Calculated properties

crystal & case & theory & remark & initial-state In 1s binding-energy shift (relative to its element's mean in the defect-free film) [eV] & initial-state In 1s binding-energy shift (relative to the same atom without the defect) [eV] \\
\hline
amorphous phase of InGaZnO$_{4}$ (270 K/ps quench) & In atom (bonded to 4 O and 1 H; to 5 O without the defect; 2.19 Å from the defect) at an O vacancy holding two H (charge +2; as one H on metal and a hydroxyl; the missing O was bonded to 2 In, 1 Ga and 1 Zn; nearest metals Ga at 1.7 Å, Zn at 2.2 Å, In at 2.3 Å, In at 2.3 Å and In at 3.7 Å) & r²SCAN & not checked against measurements; a learned potential made the glass; without the cell's charged background, about 0.2 eV higher per unit of positive charge; with the core hole its sign may differ & 0.52 & 0.56 \\